Calculations on trigonal HgGeTe [P3m1, no. 156] with rVV10 yield a single-crystal elastic constant C33 of 22.91 GPa, a single-crystal elastic constant C44 of 12.44 GPa, a Poisson's ratio ν_H in the Hill approximation of 0.304, a speed of sound (longitudinal, polycrystalline) of 2.204 km/s, a transverse wave speed c_T in a polycrystalline solid of 1.171 km/s and a Debye temperature Θ_D from the average sound velocity of 125.0 K. Calculations on tetragonal rubidium vanadium fluoride (Rb₂VF₄) [I4/mmm, no. 139] (up-up-down magnetic order) with LDA yield a magnetic moment of 0.14 μ_B/atom.